{"formula": "the transition state of the gas-phase insertion Ti(CH3)2Cp2 + SiF2 → Ti(SiF2CH3)(CH3)Cp2", "case": "singlet path", "xc": "ωB97X-D3(BJ)", "Ti-C distance (breaking bond) [Å]": 2.27, "Mayer bond order for the Ti-C bond being cleaved": 0.80, "distance between the Ti and Si atoms of the bond being made [Å]": 3.02, "Mayer bond order of the incipient Ti···Si bond": 0.47, "distance between the Si and C atoms of the bond being made [Å]": 2.36, "Mayer bond order of the incipient Si···C bond": 0.39}